Calculated properties

We ran r2SCAN+rVV10 on Pd on As's site in α-As2Te3 (C2/m) (on the 4i site with 6 Te neighbours at a mean 2.87 Å) and found that its Bader charge of the Pd atom (defect charge +1) is -0.09 e and its Bader charge of the Pd atom (defect charge 0) is -0.08 e. When the Pd<sub>W</sub> defect in monoclinic tungstia (P2<sub>1</sub>/c) is calculated with r2SCAN meta-GGA, the Bader charge of the Pd atom (defect charge +2) is 1.67 e, the Bader charge of the Pd atom (defect charge +1) is 1.63 e, the Bader charge of the Pd atom (defect charge -1) is 1.76 e, the Bader charge of the Pd atom (defect charge -2) is 1.74 e and the Bader charge of the Pd atom (defect charge -3) is 1.54 e. We ran r2SCAN+rVV10 on a top Pd atom (originally bonded to 4 Cl) carrying 1 NMe3 on alpha-PdCl<sub>2</sub>(110) (1.55 nm² cell) (remark: a state may be metastable) and found that its Bader charge of the Pd atom is 0.71 e, its total Bader charge of the ligands is 0.29 e, its outward displacement of the Pd atom is 1.14 Å, its length of the Pd atom's shortest bond to the surface is 2.34 Å and its number of the Pd atom's remaining bonds to the surface is 3.